Compound & Symmetry & Case & expt. & Functional & Remark & Result \\
\hline
AsGa$_{4}$P$_{3}$ & #9 & N$_\text{P}$ (site 1 of 3), 1/12 substitution & - & DFT (r2SCAN) & - & a-axis lattice constant 7.684 Å; unit-cell edge length b 13.31 Å; length of lattice vector c 7.394 Å; mean distance between the dopant and its 4 nearest neighbours 2.084 Å; ΔV$_{atom}$/V$_{atom}$ -3.123 % \\
intermetallic ScZr$_{2}$Zn$_{6}$ & #191 & - & - & PET-MAD-S 1.6 (machine-learned potential) & - & G$_{VRH}$ 46.93 GPa; polycrystalline Young's modulus (Hill) 119.5 GPa; C11 161.2 GPa; C12 55.12 GPa; C13 63.29 GPa; C33 113.7 GPa \\
SrCa3SiGe & Pm & - & - & DFT (r2SCAN) & - & formation energy from the elements -0.63 eV atom⁻¹ \\
copper germanium sulfide & #44 & - & Cu2GeS3 (Cc): formation enthalpy = -226 kJ/mol, or -0.39 eV/atom (298 K, EMF) & r2SCAN+SOC & doubtful: it includes the strain energy of another functional's geometry & formation energy from the elements -0.43 eV atom⁻¹ \\
Ge$_{4}$SiSn$_{3}$ & #8 & neutral v$_\text{Ge}$ (site 8 of 8), 48-atom cell, μ$_{i}$ = μ$_{i}$(pure element) & - & DFT (r2SCAN) & doubtful: a label or description may not fit the structure that was computed & E$_{form}$ 2.02 eV \\
wolframite-type iron(II) molybdate & - & (0 0 1) face, d$_{slab}$ = 9.8 Å & - & hybrid DFT (HSE06) & - & maximum site-projected spin moment 3.553 Bohr magnetons \\
Sc2Rh4ZnSn & R-3m & Al substituting for Zn, 1 in 4 & - & hybrid DFT (HSE06) & - & electronic density of states near the Fermi level (within about 0.4 eV) 0.289 states/eV per atom \\
intermetallic BaCaSn & - & (001)-oriented film, about 10 Å thick, with magnesium in place of the outermost barium & - & MVS & - & electron affinity χ 2.75 eV \\
Ca2LaIr & Pnma & (100) surface, 3.8 Å film & - & vdW-DF-cx & - & surface energy 1.01 J m-2 \\
CoAsO4 & Imma & Mo substituting for As, 1 in 4 & - & DFT (r2SCAN) & - & a-axis lattice constant 5.795 Å; unit-cell edge length b 5.649 Å; length of lattice vector c 7.863 Å; mean distance between the dopant and its 6 nearest neighbours 1.974 Å; ΔV$_{atom}$/V$_{atom}$ 3.024 % \\
intermetallic Ca$_{3}$Pt$_{7}$Al$_{2}$ & #12 & neutral v$_\text{Ca}$ (16-fold site), 36-atom cell, μ$_{i}$ = μ$_{i}$(pure element) & - & PET-OMAD-S (machine-learned potential) & doubtful: a label or description may not fit the structure that was computed & E$_{form}$ 2.55 eV \\
CaLa3Pt2 & Pmc21 & (110) surface, 4.3 Å film & - & DFT-PBEsol & - & electronic density of states near the Fermi level (within about 0.2 eV) 1.026 states/eV per atom \\